Calculated properties

Compound, Case, Functional, Remark, Shortest bond length Hf-O [Å], Longest bond length Hf-O [Å], Bond length Hf-F [Å], Bond length Hf-Cl (to the adsorbate) [Å]
amorphous HfO₂ bearing 6.7 fluorine atoms per square nanometer, "surface Hf atom (bonded to 5 O and F, and to Cl of the adsorbate; 3.2 Å below the adsorbate-free surface's top heavy atom) beside reacted MoO2Cl2 (split into ClMoO2 (on Hf and O) and Cl (on Hf)), adsorption density 0.84 nm⁻²", r2SCAN+rVV10, "one small patch, and a learned potential made the glass; the surface is metastable, as it has a lower form; other products may be lower", 2.05, 2.21, 2.22, 2.46